CaFe2O(BO3)2 (10-14) (R32), O termination above Fe, from the bulk band edges
functional: HSE06
CBM depth below vacuum: 3.6 eV

Tl6TeO6 (01-12) (R-3), TlO termination above Tl
functional: r2SCAN
mean in-plane tensile surface stress: 0.0 N/m

CrNbO4 (C2/m), (010) surface, ending in CrNbO4 over CrNbO4, from the bulk band edges
functional: r2SCAN+U
CBM depth below vacuum: 3.5 eV

Ca2Au2InAl3 (001) (Cm), In termination above Al
functional: r2SCAN
work function φ: 4.1 eV

Cd2GeSiP4 (I-4), V_Cd[0], Cd-rich chemical potential, lattice site 2c, frac. coords. [0, 0.5, 0.25]
functional: r2SCAN
E_f: 3.0 eV

Cu2GaAlTe4 (I-4), Si_Ga
functional: r2SCAN+rVV10 with HSE06 band edges
emission FWHM at room temperature for hole capture in charge state 0: 0.24 eV

BeGeAs2 (I-42d), (001) surface, ending in half a plane of As over BeGe, from the bulk band edges
functional: HSE06
CBM depth below vacuum: 4.2 eV

U2Co3Si (P63/mmc), Co–Si exchange defect, charge: 0
functional: r2SCAN
formation energy of a close antisite pair: 2.16 eV

KAu(IO3)4 (C2), H_i, chemical potential limit: equilibrium with host decomposition phases
functional: r2SCAN with HSE06 band edges
remark: further charges may be stable
defect formation energy at the valence band maximum (q = +1): -1.43 eV
defect formation energy at the valence band maximum (q = -1): 5.21 eV

dehydroxylated pyrophyllite (Al2Si4O11) (P-1), F_O, 1a position (0, 0, 0), optimal growth conditions for forming this defect
functional: r2SCAN+rVV10 with HSE06 band edges
remark: further charges may be stable
defect formation energy at the valence band maximum (q = +1): -3.10 eV
defect formation energy at the valence band maximum (q = 0): 1.84 eV
defect formation energy at the valence band maximum (q = -1): 6.60 eV

ZrCoP (Pnma), (100) surface, ending in Zr over Co
functional: r2SCAN
change in distance of the outermost Zr atoms from the slab midplane on relaxation: -0.21 Å

Cd4OS3 (Pmn21), F_S, Wyckoff site 4b, x = 0.25, y = 0.33, z = 0.11, growth conditions minimizing the defect formation energy
functional: r2SCAN with HSE06 band edges
defect formation energy at the valence band maximum (q = +1): -1.04 eV
defect formation energy at the valence band maximum (q = 0): 0.71 eV

rutile GeO2, diffusion of interstitial Cu, singly positive
functional: CCSD(T) embedded in RPA+
remark: this method missed its lab check
Em along [0 0 1]: 0.09 eV

C9H7AgN2 (P21), C vacancy, site 2a at 0.43 0.62 0.99, in equilibrium with the phases into which the crystal would decompose
functional: r2SCAN+rVV10 with HSE06 band edges
midgap formation energy: 0.71 eV

Nb8Ru (100) (I4/mmm), 3 Nb termination above Nb2Ru
functional: r2SCAN
surface energy per unit area: 2.8 J m-2

ZnSnSb2 (I-42d), interstitial Sb, in the growth that favours it most
functional: r2SCAN+rVV10 with HSE06 band edges
remark: further charges may be stable
defect formation energy at the valence band maximum (q = 0): 2.54 eV
defect formation energy at the valence band maximum (q = -1): 3.00 eV
defect formation energy at the valence band maximum (q = -2): 3.68 eV
defect formation energy at the valence band maximum (q = -3): 4.40 eV

wolframite-type ZnWO4, H_i
functional: r2SCAN with HSE06 band edges
remark: further charges may be stable
zero-phonon transition energy for hole capture by the q = 0 defect: 3.92 eV
lattice relaxation energy for hole capture by the 0 charge state: 0.82 eV
⟨ħω⟩ (h⁺ capture, initial q = 0): 81 meV
HR factor S, lower limit (h⁺ capture, charge state 0): 10.1
classical energy barrier for hole capture by multiphonon emission at charge 0: 2.92 eV
peak emission energy Eem for hole capture at charge 0 (if radiative): 3.10 eV

Mg2(BO3)F (Pnma), Li_Mg, Wyckoff 4c, x = 0.13, y = 0.25, z = 0.57
functional: r2SCAN with HSE06 band edges
remark: further charges may be stable
zero-phonon line for electron capture in charge state 0: 4.50 eV
dFC (electron capture, initial charge state 0): 1.45 eV
average phonon energy for electron capture in charge state 0: 93 meV
Huang–Rhys factor S (lower bound, electron capture, q = 0): 15.6
classical ΔEb for nonradiative electron capture at charge 0: 1.60 eV
luminescence band maximum for radiative capture of an electron by the defect with charge 0: 3.04 eV

CaAuAl4Ge2 (0001) (R-3m), half a plane of Ca termination above Ge
functional: r2SCAN
mean in-plane tensile surface stress: 0.1 N/m

Bi2Mo3O12 (010) (P21/c), O termination above 5 O, from the bulk band edges
functional: r2SCAN
CBM depth below vacuum: 4.7 eV

Ba2Ag2NiO2Se2 (105) (I4/mmm), half a plane of O termination above Ag, from the bulk band edges
functional: HSE06
E_vac − E_VBM: 4.4 eV

larnite (Ca2SiO4), N_O, 4e Wyckoff site, (x, y, z) = (0.33, 0.75, 0.31)
functional: r2SCAN with HSE06 band edges
ε(+1/+2) − Ev: 0.93 eV
Ec − ε(+1/+2): 5.71 eV
ε(0/+1) − Ev: 1.16 eV
Ec − ε(0/+1): 5.48 eV
ε(-1/0) − Ev: 2.52 eV
Ec − ε(-1/0): 4.12 eV

Ga7AlO12 (010) (P-1), O termination above Ga, O, Ga, 2 O, Ga, O, Ga, O, O and Al
functional: r2SCAN
filled surface-state level above Ev: 0.61 eV
mean in-plane tensile surface stress: -0.8 N/m

InPS4 (100) (I-4), S termination above S and InP, from the bulk band edges
functional: HSE06
CBM depth below vacuum: 3.6 eV

SnVO(PO4) (P-1), (100) surface, O termination above Sn, from the bulk band edges
functional: HSE06
E_vac − E_VBM: 5.2 eV

PtS (P42/m), S_i
functional: r2SCAN with HSE06 band edges
ε(+2/+3) − Ev: 0.21 eV
Ec − ε(+2/+3): 1.04 eV
ε(+1/+2) − Ev: 0.22 eV
Ec − ε(+1/+2): 1.03 eV
ε(0/+1) − Ev: 0.85 eV
Ec − ε(0/+1): 0.40 eV

bcc Al (100), half a plane of Al termination above Al
functional: r2SCAN
change in distance of the outermost Al atoms from the slab midplane on relaxation: -0.26 Å

Ba3CaNb2O9 (10-10) (P-3m1), half a plane of BaCaO termination above 2 O
functional: r2SCAN
filled surface-state level above Ev: 0.13 eV
mean in-plane tensile surface stress: 0.6 N/m

YCl3 (P-31c)
functional: r2SCAN+rVV10
calculated bandgap: 5.2 eV

AgZn2AlS4 (I-42m), Mg_Al
functional: r2SCAN with HSE06 band edges
number of unpaired electrons in the +1 charge state: 0.00
number of unpaired electrons in the 0 charge state: 1
number of unpaired electrons in the -1 charge state: 0.00

SrSeO3 (P21/m), Y_Sr, under the most favorable growth conditions for the defect
functional: r2SCAN with HSE06 band edges
midgap formation energy: 0.84 eV

Ba2Mg(BO3)2 (R-3m), V_Ba
functional: r2SCAN with HSE06 band edges
remark: further charges may be stable
number of unpaired electrons in the -1 charge state: 1
number of unpaired electrons in the -2 charge state: 0.00